First-principles data

Compound, Space group, System, Method, Remark, Result
SrZnO2, R-3m, at 6 GPa, DFT-r2SCAN, without LO-TO splitting, top optical phonon 809 cm⁻¹
WCrO4 (tungsten chromium oxide), Immm, -, DFT-HSE06, -, net moment 0.00 μB per atom
HfNbRuN3 (hafnium niobium ruthenium nitride), P312, -, optB86b-vdW, -, energy of formation -0.89 eV per atom
Al2NP, P3m1, (11-20)-plane biaxial strain: +1.6%, DFT-r2SCAN, without LO-TO splitting, top optical phonon 639 cm⁻¹
La-Pt-Ag compound La2PtAg3, Pmm2, -, BEEF-vdW, -, density of states within about 0.4 eV of the Fermi level 0.742 states/eV per atom
ordered TiTa0.5Nb0.5Cu4, C2/m, (010)-plane biaxial strain: -1%, DFT (LDA), -, density of states within about 0.4 eV of the Fermi level 0.456 states/eV per atom
B4N2PAs, P3m1, -, MS-B86bl, -, density of states within about 0.2 eV of the Fermi level 0.051 states/eV per atom
Sc-Au-Cu-Ag compound Sc2Au2CuAg, I4/mmm, -, DFT-r2SCAN, -, density 10.34 g/cm³; mean distance to the nearest neighbour 2.834 Å; lattice constant a 4.930 Å; lattice constant c 17.32 Å; mean distance from Ag to its 10 nearest neighbours 2.856 Å; mean distance from Cu to its 10 nearest neighbours 2.850 Å
CuAu-ordered Ga0.5Al0.5As, -, pressure: 2 GPa, DFT-HSE06, -, computed band gap 1.96 eV
SrMg2PAs, P3m1, -, PET-MAD-S 1.6 (machine-learned potential), without LO-TO splitting, top optical phonon 294 cm⁻¹
V-Sn compound VSn, R-3m, -, DFT-PBEsol, -, energy of formation 0.27 eV per atom
Ca4CdAs (calcium cadmium arsenide), P4/mmm, -, DFT-PBEsol, -, density of states within about 0.2 eV of the Fermi level 0.477 states/eV per atom; shear modulus (Hill average) 15.13 GPa; Young's modulus (Hill average) 39.21 GPa; elastic constant C11 45.55 GPa; elastic constant C12 33.87 GPa; elastic constant C13 16.04 GPa